Li2PbCeBr8 (No. 2) was studied in r2SCAN+rVV10, where its formation energy equals -1.53 eV/atom.

SrNbO2N (Ima2) was studied in DFT (r2SCAN), where its formation energy equals -2.54 eV/atom.

Within DFT (r2SCAN), La3Ag2Ga (No. 123) is found to have a formation energy of -0.39 eV/atom.

Within DFT (r2SCAN), Li5ScPd6 (Cmmm) is found to have a formation energy of -0.54 eV/atom.